Computed values

We ran r2SCAN+rVV10//rev-vdW-DF2 on W(CH3)3(CH)(a) → W(CH3)3(a) + CH(a) on the tungsten (110) surface (remark: the same calculation in rev-vdW-DF2 missed its lab check) and found that its activation barrier relative to the adsorbed reactant is 0.58 eV.

When the reaction Al(CH2CHCH2)(N(CH3)2)* → Al(N(CH3)2)* + CH2CHCH2* on Al/Co-terminated CoAl(110) is calculated with optB88-vdW//rev-vdW-DF2 (remark: the same calculation in rev-vdW-DF2 missed its lab check), the activation barrier relative to the adsorbed reactant is 0.28 eV.